{"compound": "4H-SiC", "space_group": "P63mc, #186", "system": "P_{Si}–N_{i} center, 4H polytype, charge +1, spin 1/2, on the quasi-cubic site of Si, about C1 symmetry, nucleus: C with 1 P at 1.79 Å and 3 Si at 1.88 to 1.95 Å, 2.7 Å from the atom with the most spin", "method": "DD-PBE0 on HSE06 geometries", "isotropic HFCC for ¹³C [MHz]": 19.3, "b(¹³C) (where A∥ = a + 2b) [MHz]": 3.37, "spin-up minus spin-down electron count in the atom's Voronoi cell [electrons]": 0.030}
{"compound": "monoclinic HfO2", "space_group": "P21/c, #14", "system": "C_{O}–C_{O} center, charge -1, spin 1/2, on the O site with 4 Hf at a mean 2.20 Å and the O site with 3 Hf at a mean 2.08 Å, about C1 symmetry, nucleus: C with 1 C at 1.47 Å and 3 Hf at 2.14 to 2.23 Å, part of the defect and with the most spin", "method": "PBEsol on HSE06 geometries", "isotropic HFCC for ¹³C [MHz]": 14.5, "b(¹³C) (where A∥ = a + 2b) [MHz]": 28.1, "spin-up minus spin-down electron count in the atom's Voronoi cell [electrons]": 0.352}
{"compound": "diamond cubic Si", "space_group": "Fd-3m, #227", "system": "S_{Si}–C_{i} center, charge +1, spin 1/2, about Cs symmetry, nucleus: C with 1 S at 1.74 Å and 2 Si at 1.89 Å, part of the defect and with the most spin", "method": "DD-PBE0 on HSE06 geometries", "isotropic HFCC for ¹³C [MHz]": 39.3, "b(¹³C) (where A∥ = a + 2b) [MHz]": 33.9, "spin-up minus spin-down electron count in the atom's Voronoi cell [electrons]": 0.360}
{"compound": "cubic diamond (C)", "system": "B_{C}–v_{C} center, charge 0, spin 1/2, about Cs symmetry, nucleus: C with 4 C at 1.51 to 1.56 Å, 1.51 Å from the atom with the most spin, mean of 2 alike", "method": "r²SCAN on HSE06 geometries", "remark": "may be spin-contaminated; in a test radical the isotropic part was over 25% off the all-electron value", "isotropic HFCC for ¹³C [MHz]": -14.8, "b(¹³C) (where A∥ = a + 2b) [MHz]": 1.46}